[PBE+D3(BJ)] CsSnBr2I (Amm2), +2% uniaxial strain along [001]: V/N = 43 Å³/atom
[PET-OMAD-S (machine-learned potential)] Na6PBi (P-6m2), +1.5% (0001) biaxial strain: strain energy per atom = 2.055 meV/atom, average of the two in-plane principal stresses (tension taken as positive) = 0.782 GPa
[PBEsol] Bi2RuFeO6 (C2/m): mean density of states in a window of roughly ±0.2 eV centred on E_F = 0.582 states/eV per atom, spin polarization around the Fermi energy = -37.68 %, maximum site-projected spin moment = 3.133 μB
[r2SCAN+rVV10] ZrTiSiGe (Pm) (remark: doubtful: it includes the strain energy of another functional's geometry): formation energy = -0.8 eV/atom
[PBEsol] WNb (Pm-3m), under an applied pressure of 16 GPa: theoretical electronic band gap = 0.0 eV
[r2SCAN+D4] In4Se3S (P3m1): V/N = 29 Å³/atom
[MACE-MPA-0 (machine-learned potential)] CrTiSiN (R3m), +1% (0001) biaxial strain: strain energy per atom = 1.609 meV/atom, average of the two in-plane principal stresses (tension taken as positive) = 2.264 GPa
[LDA] Zr2TiSnS8 (P2/m): V/N = 20 Å³/atom
[PBEsol] SrCeO3 (P3m1) (remark: doubtful): average electron effective mass = 8.49 m₀
[PET-OMat-S (machine-learned potential)] AuCrTe2 (P-3m1): elastic stiffness constant C11 = 86.65 GPa, elastic stiffness constant C12 = 55.34 GPa, elastic stiffness constant C13 = 51.16 GPa, elastic stiffness constant C33 = 82.63 GPa, elastic stiffness constant C44 = 2.34 GPa
[LDA] Si2C3 (R3m): mean density of states in a window of roughly ±0.2 eV centred on E_F = 0.151 states/eV per atom
[PBEsol] SrInSn (P63/mmc) (remark: without LO-TO splitting): highest Γ-point phonon frequency = 164 cm-1
[MACE-MPA-0 (machine-learned potential)] PbCl2-type BaI2, +3% (001) biaxial strain (remark: without LO-TO splitting): highest Γ-point phonon frequency = 102 cm-1
[PBEsol] MgCd3 (Pm-3m): theoretical density = 7.296 g/cc, mean nearest-neighbour (NN) spacing = 3.076 Å, a = 4.349 Å, Mg-site bond length averaged over the 12 nearest neighbours = 3.076 Å
[PBEsol] tetragonal TlInSe2 (remark: without LO-TO splitting): highest Γ-point phonon frequency = 229 cm-1
[RPBE] InAlSb2 (P3m1), +1% (0001) biaxial strain: V/N = 35 Å³/atom
[LDA] SbFe3O6 (R3): total magnetic moment per atom = 0.4 μ_B/atom
[GW (G₀W₀@PBE)] CaPbTi2O6 (P4/mmm), under an applied pressure of 8 GPa: theoretical minimum direct energy gap = 3.205 eV
[AM05] W4N3 (I4/mmm): V/N = 11 Å³/atom
[r2SCAN] NbMoO5 (Amm2): total magnetic moment per atom = 0.1 μ_B/atom
[PBEsol] Ag2HgSn (F-43m): mean density of states in a window of roughly ±0.2 eV centred on E_F = 0.405 states/eV per atom, average Fermi velocity = 9.996 10⁵ m/s
[B3LYP] LuH3O3 (P63): theoretical minimum direct energy gap = 6.117 eV
[PBE] InAlO3 (R3): average electron effective mass = 0.27 m₀
[PET-OMAD-S (machine-learned potential)] Ti4NbN5 (C2/m), +1.5% (100) biaxial strain: strain energy per atom = 5.999 meV/atom, average of the two in-plane principal stresses (tension taken as positive) = 6.522 GPa